First-principles data

YClBr2 [C2/m, #12], +2.25% (001) biaxial strain, out-of-plane dimension fixed by DFT (LDA) (remark: without LO-TO splitting) -> highest zone-center phonon 263 cm⁻¹
TiVMo2O6 [R3], +1.2% biaxial strain in the (0001) plane by DFT (r2SCAN) (remark: doubtful; without LO-TO splitting) -> highest zone-center phonon 595 cm⁻¹
rock-salt YN [Fm-3m, #225], uniaxially strained by +3% along [001], zero transverse strain by hybrid DFT (HSE06) (remark: without LO-TO splitting) -> highest zone-center phonon 218 cm⁻¹
Nb6CN5 [Amm2, #38] by PET-MAD-S 1.6 (machine-learned potential) (remark: without LO-TO splitting) -> highest zone-center phonon 695 cm⁻¹